Simulation summary

| Crystal | Space group | Case | Method | Calculated widest band gap in the vicinity of the Fermi level [eV] | Calculated energy of the lowest unoccupied state relative to the highest occupied state [eV] |
|---|---|---|---|---|---|
| Cd4Hg3SeTe6 | P1 | neutral Te vacancy (site 1 of 6), 28-atom cell | HSE12 | 1.390 | 1.390 |